First-principles data

crystal  case  functional  remark  log10 of the reactive uptake coefficient at 300 °C, excluding site blocking by the layer
the reaction N2H4* → NH2NH* + H* on Rh(111) precovered with 1.3 (Cp) per nm²  1.57 nm² cell  harmonic transition-state theory on rev-vdW-DF2  this method missed its lab check on clean surfaces' barriers; any barrier to entering the layer is left out  0.0
surface reaction BH₃_ads → BH₂_ads + H_ads on Mo(321) with 3.6 × 10¹⁴ cm⁻² of preadsorbed N(CH₃)₂  1.11 nm² cell  harmonic transition-state theory on RPBE//rev-vdW-DF2  any barrier to entering the layer is left out  0.0
reaction AlH3(N(CH3)3)* → AlH2(N(CH3)3)* + H* on Ir(111) precovered with 3.1 acac per nm²  1.61 nm² cell, acac: acetylacetonate  harmonic transition-state theory on RPBE//rev-vdW-DF2  the layer has a lower arrangement that the search missed; the layer rearranges into a higher form than its reference, and a lower one may exist; the search may have missed a lower arrangement of the layer; any barrier to entering the layer is left out; may be too fast, as any rise to the separated fragments isn't counted  0.0
HCHO* → CH₂* + O* on Ru(0001) with 0.6 p-cymene molecules per nm² preadsorbed  1.59 nm² cell, cymene: p-cymene  harmonic transition-state theory on RPBE//rev-vdW-DF2  any barrier to entering the layer is left out  -7.2